DFT results

## a free-standing (011) film of 8 cation layers cut from polar orthorhombic (Pca21) Hf0.5Zr0.5O2, polar axis c, Hf and Zr in alternate planes, with 1 HCl taken up on each face per 37 Å² cell
r2SCAN+rVV10 results
remark: not checked against measurements; it may have no barrier to the lower form; only metastable
CN_eff (cation layer 1 from the polarization's positive face): 5.7
CN_eff (cation layer 2 from the polarization's positive face): 6.8
CN_eff (cation layer 3 from the polarization's positive face): 6.4
CN_eff (cation layer 4 from the polarization's positive face): 6.4
CN_eff (cation layer 5 from the polarization's positive face): 6.3
CN_eff (cation layer 6 from the polarization's positive face): 6.6

## Pca2_1 HfO2 (100) slab in vacuum (6 cation layers), polar axis ∥ c, adsorbate-free
r2SCAN+rVV10 results
remark: not checked against measurements
effective coordination number in cation layer 1 from the surface, averaged over both faces: 4.9
effective coordination number in cation layer 2 from the surface, averaged over both faces: 6.2
effective coordination number in cation layer 3 from the surface, averaged over both faces: 6.6

## Pca2_1 ZrO2 (001) slab in vacuum (3 cation layers), c as the polar axis, unpassivated, surface polarity assigned as cleaved
r2SCAN+rVV10 results
remark: not checked against measurements; the film left that phase as it relaxed, and what it became depends on the search
CN_eff (cation layer 1 from the polarization's positive face): 4.7
CN_eff (cation layer 2 from the polarization's positive face): 5.5
CN_eff (cation layer 3 from the polarization's positive face): 4.7